r2SCAN+rVV10 predicts that CoPt3Te8 in C2/m has a colour CIELAB (L*) of 82, a colour CIELAB (a*) of -2, a colour CIELAB (b*) of 2 and a colour CIELAB (C*) of 3.